Crystal	Space group	System	Functional	Mean distance to the nearest neighbour [Å]	Distance between the film's outermost nuclei [Å]	Shortest distance between two atoms [Å]
Mo5Ta6W(001) surface	Immm	13.5 Å slab	DFT (r2SCAN)	2.747	11.33	2.708